Simulation summary

formula  space group  functional  remark  energy of mixing from YAg2In and YAu2In in the Fm-3m structure [meV/atom]
YAgAuIn  No. 119  DFT-LDA  doubtful: it includes the strain energy of another functional's geometry  -12.63